DFT results

PBE0-D3(BJ)/SMD//B3LYP-D4 gives the reaction in water of the H2F3⁻ anion with the silicon nitride model compound Si(NHSiH3)F2-NHSiH3 to break the Si–N bond (associative pathway, 3 additional explicit waters, etchant concentration 1 mol/L) (remark: this method missed its lab check; no saddle was found, so a constrained structure stands in for it) a Gibbs free energy of the fifth transition state (Si–N bond cleavage) relative to the separated reactants at 25 °C of -18.3 kJ/mol.